DFT results

| formula | symmetry | case | functional | remark | E_vac − E_CBM [eV] | measured |
|---|---|---|---|---|---|---|
| InGaP₂(112̄0) surface | P3m1 | 4.0 Å thick film | HSE06@PBE | - | 3.50 | - |
| Mo₂SSe₃ | Pmc2₁ | freestanding sheet, 2L | rVV10 | doubtful | 4.62 | - |
| GaP (gallium monophosphide) | P4₂/mnm | (001) slab, 5.8 Å thick film | HSE | - | 4.48 | GaP (F-43m): electron affinity 4 eV (300 K) |
| Ag2S | P212121 | (001) surface, 7.1 Å film | HSE | - | 4.41 | Ag2S (P21/c): electron affinity 3.66 eV |